mBEEF gives an ultrathin sheet of orthorhombic vanadium disulfide (Cmce) (1 layer) an electron affinity χ of 5.82 eV.

r2SCAN+D3(BJ) gives Ti substituting for In in Bi2Te3-type In2Te3 (R-3m) (1 in 14) a lattice parameter a of 4.240 Å, a lattice parameter c of 29.95 Å, a mean dopant–neighbour distance over the 6 closest atoms of 2.829 Å and a relative change in volume per atom of 0.738 %.

DFT-LDA gives tetragonal AgCa$_{2}$Ga$_{3}$Ge$_{4}$ (P$\bar{4}$m2) a density of states N(E) averaged over approximately E$_{F}$ ± 0.4 eV of 0.340 states/eV per atom.

PBE0 gives arsenic-site phosphorus (site 3 of 7) in monoclinic As$_{7}$GaIn$_{6}$ (Cm) (1 in 21) a calculated maximum bandgap in the neighbourhood of the Fermi energy of 0.978 eV and a calculated electronic gap between occupied and empty levels of 0.978 eV.

r2SCAN meta-GGA gives a monoclinic In$_{2}$Mg(010) slab (Cm) (5.0 Å film) a surface energy γ of 0.49 J m-2.

PET-OMat-S (machine-learned potential) predicts that MnCo4 (I4/m) has a volume per atom of 11.0 Å3/atom.

HSE06 hybrid DFT gives a neutral aluminum-on-cobalt antisite in hexagonal Al$_{3}$Co (P6$_{3}$/mmc) (32-atom cell) a density of states N(E) averaged over approximately E$_{F}$ ± 0.4 eV of 0.243 states/eV per atom.

revTPSS predicts that a tetragonal AuKTe$_{2}$(100) slab (P4/mbm) (8.0 Å film) has a VBM depth below vacuum of 5.38 eV.